According to r2SCAN, an In atom (bonded to 5 O; 3.73 Å from the defect) at an O vacancy holding one H (charge +1; as H on metal; the missing O was bonded to 2 Ga and 1 Zn; nearest metals Ga at 1.7 Å, Ga at 1.8 Å, Zn at 3.4 Å, Ga at 3.9 Å and In at 3.9 Å) in low-density amorphous InGaZnO$_4$ (5.24 g/cm³) (remark: not checked against measurements; a learned potential made the glass; without the cell's charged background, about 0.2 eV higher per unit of positive charge; with the core hole its sign may differ) has an initial-state indium 1s core-electron binding energy minus its mean value in the film without defects of -0.30 eV and an initial-state In 1s core-level binding energy shift relative to the same atom in the defect-free structure of 0.05 eV. According to r2SCAN+rVV10, the reaction O-SiMe(OMe)2* + H2O → O-SiMe(OH)(OMe)* + MeOH (co-reactant's ligand exchange; following O-H* + SiMe(OMe)3 → O-SiMe(OMe)2* + MeOH; the grafted Si is bonded to one O of the surface) on amorphous SiO$_2$ with 4.1×10¹⁴ OH/cm² (surface cell area 1.45 nm²) (remark: this method missed its lab check on barriers; one patch of a glass that a learned potential made) has a transition-state energy relative to the adsorbed state of 1.07 eV, a ΔE$_{TS}$ with reactants at infinite separation as reference of 0.52 eV and a reverse activation barrier measured from the adsorbed final state of 0.80 eV. According to r2SCAN+rVV10, the band of the Ge-H stretch of GeH bonded to three Si (one mode per cell) at the reacting site before the step Cl* + H* → HCl(g) (at the two atoms of one dimer (Si-Cl and Ge-H)) on (2×1)-reconstructed Si(001) with all other surface sites left bare (2.4 nm² supercell) has a vibrational frequency in the harmonic approximation of 2083 1/cm, an anharmonic wavenumber estimated from a Morse potential of 2004 1/cm and a harmonic frequency of the deuterated isotopologue (D replacing H) of 1483 1/cm. At the r2SCAN+rVV10 level, the surface formed by adsorbing HCl on bare InP(110) at an areal density of 0.7 nm⁻² (surface unit cell of 1.47 nm²) (remark: this method missed its lab check on level shifts) shows a valence-band maximum (VBM) of the upper half-slab on the absolute vacuum scale of -5.71 eV and a local LUMO energy in the slab's upper half (vacuum level as zero) of -4.24 eV. At the LDA level, ZrO$_2$, polar orthorhombic Pca21 structure, O sublattice 3.12% vacant with no charge compensation (zero stress, Zr$_{32}$O$_{62}$ supercell, homogeneous switching via Pbcm with O atoms crossing the cation planes) (remark: the same calculation in r2SCAN+rVV10 missed its lab check; real films switch at far lower fields) shows an intrinsic coercive field from the maximum slope of the switching path, forward of 12.2 MV/cm and an intrinsic E$_c$ from the steepest slope of the path (backward) of 12.2 MV/cm. At the transition-state theory on RPBE with r2SCAN+rVV10's prefactor level, a Ru monomer on Cu(110) (remark: the same calculation in r2SCAN+rVV10 missed its lab check on barriers; the adatom is metastable, as it's lower once it enters or rearranges the surface; the prefactor is assumed, and may be tenfold off) shows a per-path rate constant for adatom exchange with a surface atom at 25 °C of 2.1e+07 s⁻¹, a per-path rate constant for adatom exchange with a surface atom at 100 °C of 2.2e+08 s⁻¹, a per-path rate constant for adatom exchange with a surface atom at 250 °C of 3.3e+09 s⁻¹ and a per-path rate constant for adatom exchange with a surface atom at 400 °C of 1.5e+10 s⁻¹. According to r2SCAN, 1/3[2$\bar{1}$$\bar{1}$0](0001) slip in titanium in P6$_3$/mmc (remark: not checked against measurements; this method probably overstates the magnetism; the true top may lie between two points) has an unstable stacking energy, atoms relaxed laterally as well as along the fault normal of 449 mJ/m² and a fractional slip displacement at the energy maximum, with lateral as well as normal relaxation of 0.36. At the scalar-relativistic Hartree-Fock level, a pair of neutral C and Re atoms in vacuum (energy: CM frame, scattering: classical, potential: repulsive part, state: lowest found) (remark: not checked against measurements) shows a momentum transfer cross-section σ$_{mt}$ at a collision energy of 100 eV of 2.62 Å², a momentum transfer cross-section σ$_{mt}$ at a collision energy of 300 eV of 1.60 Å², a momentum transfer cross-section σ$_{mt}$ at a collision energy of 1000 eV of 0.796 Å² and a momentum transfer cross-section σ$_{mt}$ at a collision energy of 3000 eV of 0.373 Å². According to PBE0-D3(BJ)//ωB97X-D3(BJ), electron ionization of gaseous AlH(NH$_2$)$_2$ with neutral loss of AlH(NH$_2$) to leave NH$_2$⁺ and 2 free electrons (remark: not checked against measurements) has a thermodynamic threshold (T = 0 K) of 15.48 eV. According to r2SCAN, a Zn atom (bonded to 4 O; 1.91 Å from the defect) at an O vacancy (charge +2; the missing O was bonded to 2 In and 2 Zn; nearest metals Zn at 1.9 Å, In at 2.2 Å, In at 2.3 Å, Zn at 2.6 Å and Ga at 3.2 Å) in amorphous In-Ga-Zn oxide (In:Ga:Zn = 5:1:6) (remark: such values missed their lab check; a learned potential made the glass) has a C_Q (e²qQ/h) of ⁶⁷Zn of 18.7 MHz and a quadrupolar asymmetry parameter η$_Q$ of 0.28. According to ωB97M-V/SMD//B3LYP-D4 with 12 explicit outer waters plus a DLPNO-CCSD(T) correction found without them, the reaction of [WO(O$_2$)$_2$(OH)$_2$]²⁻ with H$_2$O$_2$ in water to give [WO(O$_2$)$_3$]²⁻ plus 2 H$_2$O (ligand, in any protonation state: peroxide) (remark: not checked against measurements, and ωB97M-V/SMD's mean absolute error on binding constants is 1.8 log units) has a logarithmic equilibrium constant log K at 25 °C of 6.4. According to r2SCAN ΔSCF on HSE06 geometries, a Ga atom (bonded to 5 O at 1.82 to 2.03 Å; 4.1 Å from the defect's centre; 2.2 Å into the amorphous InGa3Zn2O8 from the interface) at C on O's site with added H (charge +4; spin moment 1 μB; 1.0 Å into the amorphous InGa3Zn2O8 from the interface) in a stack of non-crystalline HfO$_2$ layer over a non-crystalline InGa$_3$Zn$_2$O$_8$ underlayer (remark: atoms' shifts narrowly missed their lab check; one small model of the interface; the mean of any spin-split line; includes a wider rearrangement of the stack; atoms move off their sites; a lower structure may be missing) has a Ga 2p binding energy shift relative to the average inside the defect-free amorphous InGa$_3$Zn$_2$O$_8$ of -0.02 eV.